Calculated properties

Calculations on the interface between Hf3Co and amorphous HfO2 with r2SCAN (remark: a learned potential made the glass) yield a separated-electrode WF of 3.529 eV and a work of separation with slabs frozen at the interface geometry of 3.796 J/m^2.

With r2SCAN, we obtain for the interface between largely disordered Ba and amorphous Al2O3, with 2 O/nm² at the interface (remark: a learned potential made the glass) a separated-electrode WF of 2.425 eV and a work of separation with slabs frozen at the interface geometry of 2.709 J/m^2.

Calculations on the interface between ReTi and amorphous HfO2 with r2SCAN (remark: a learned potential made the glass) yield a separated-electrode WF of 3.526 eV and a work of separation with slabs frozen at the interface geometry of 3.734 J/m^2.

With r2SCAN, we obtain for the interface between CdSr and amorphous ZrO2 (remark: a learned potential made the glass) a separated-electrode WF of 2.647 eV and a work of separation with slabs frozen at the interface geometry of 2.652 J/m^2.

Calculations on the interface between largely disordered OsPb and amorphous Al2O3 with r2SCAN (remark: a learned potential made the glass) yield a separated-electrode WF of 3.975 eV and a work of separation with slabs frozen at the interface geometry of 0.470 J/m^2.

Calculations on the interface between largely disordered LaRu and amorphous Al2O3, with 2 O/nm² at the interface with r2SCAN (remark: a learned potential made the glass) yield a separated-electrode WF of 2.765 eV and a work of separation with slabs frozen at the interface geometry of 3.163 J/m^2.

With r2SCAN, we obtain for crystalline W3TaN4 on amorphous ZrO2 with 7 O/nm² between them (remark: a learned potential made the glass) a separated-electrode WF of 6.482 eV.

Calculations on the interface between largely disordered Os3Ca and amorphous HfO2, with 4.5 O/nm² at the interface with r2SCAN (remark: a learned potential made the glass) yield a separated-electrode WF of 2.987 eV.

Calculations on the interface between crystalline Lu and amorphous Al2O3, with 2 O/nm² at the interface with r2SCAN (remark: a learned potential made the glass) yield a separated-electrode WF of 3.185 eV and a work of separation with slabs frozen at the interface geometry of 4.378 J/m^2.

Calculations on the interface between crystalline Ta3NbN4 and amorphous HfO2, with 2 O/nm² at the interface with r2SCAN (remark: a learned potential made the glass) yield a separated-electrode WF of 5.112 eV and a work of separation with slabs frozen at the interface geometry of 4.272 J/m^2.

With r2SCAN, we obtain for the interface between largely disordered Al3Ir and amorphous Al2O3, with 7 O/nm² at the interface (remark: a learned potential made the glass) a separated-electrode WF of 4.419 eV.

Calculations on the interface between crystalline Cr3Ni and amorphous ZrO2, with 2 O/nm² at the interface with r2SCAN (remark: a learned potential made the glass) yield a separated-electrode WF of 4.646 eV and a work of separation with slabs frozen at the interface geometry of 3.233 J/m^2.

Calculations on the interface between crystalline NbZr and amorphous HfO2, with 4.5 O/nm² at the interface with r2SCAN (remark: a learned potential made the glass) yield a separated-electrode WF of 4.201 eV and a work of separation with slabs frozen at the interface geometry of 3.914 J/m^2.

Calculations on Tc3Zr on amorphous HfSiO4 with r2SCAN (remark: a learned potential made the glass) yield a separated-electrode WF of 3.632 eV and a work of separation with slabs frozen at the interface geometry of 1.934 J/m^2.

With r2SCAN, we obtain for crystalline MoPd on amorphous HfO2 with 7 O/nm² between them (remark: a learned potential made the glass) a separated-electrode WF of 5.826 eV and a work of separation with slabs frozen at the interface geometry of 2.341 J/m^2.

Calculations on the interface between MoSi3 and amorphous ZrO2 with r2SCAN (remark: a learned potential made the glass) yield a separated-electrode WF of 4.691 eV and a work of separation with slabs frozen at the interface geometry of 1.843 J/m^2.